DFT results

monoclinic La₃Ni₄Si₂ (C2/m, no. 12) by PBEsol → volume per atom 18.9 A^3/atom
monoclinic La₂YGa₃N₆ (C2, no. 5) by HSE06 → ΔEf -1.02 eV atom⁻¹
monoclinic YZnGeN₃ (Cc, no. 9), neutral zinc-site vacancy, 36-atom supercell by r2SCAN → calculated widest band gap in the vicinity of the Fermi level 1.764 eV, calculated electronic gap between occupied and empty levels 0.611 eV
rhombohedral Ca₄Mg₃ (R3̄, no. 148), (112̄0) surface plane, film thickness 14.9 Å by MEAM (force field) → surface energy 0.57 J m⁻²
Cd5HgS3Se3 (Cm), Zn substituting for Cd (site 1 of 5), 1 in 15 by DD-r2SCANH → calculated widest band gap in the vicinity of the Fermi level 1.895 eV, calculated electronic gap between occupied and empty levels 1.895 eV
monoclinic ordered YHf₀.₅Zr₀.₅N₂ (P2/m, no. 10) by r2SCAN → unit cell dimension a 5.738 Å, b 3.311 Å, c-axis length 5.803 Å
monoclinic ordered Sn₀.₅Si₀.₅ (P2₁, no. 4) by r2SCAN → D(E) averaged from about 0.4 eV below to about 0.4 eV above EF 0.247 states/eV per atom
monoclinic In₅Ga₂P₅As₂ (Cm, no. 8), tin-for-indium substitution (site 1 of 5), 1 in every 15 substituted by HSE06 → calculated widest band gap in the vicinity of the Fermi level 0.860 eV, calculated electronic gap between occupied and empty levels 0.000 eV